{"compound": "Fr2NbSeBr5", "space_group": "I4mm", "method": "HSE06", "computed smallest valence-to-conduction band gap at the same k-point [eV]": 2.494}
{"compound": "Nb11ReAl4", "space_group": "Cc", "system": "far pair", "method": "r2SCAN", "remark": "doubtful: the cell, or its vacuum, may be too small for this result", "pair interaction energy (negative = attractive) [eV]": -0.058}